Calculated properties

interstitial O at the asymmetric 52.2° grain boundary (3 -4 0)/(2 -11 10) (Σ75) in bcc Mo, site ranked 73 of 142 from the most stable by a learned potential, 0.67 solute atoms per nm² by DFT (PBEsol) (remark: not checked against measurements) → segregation energy vs. lowest-energy bulk site in Mo (E_seg < 0: bound) -1.44 eV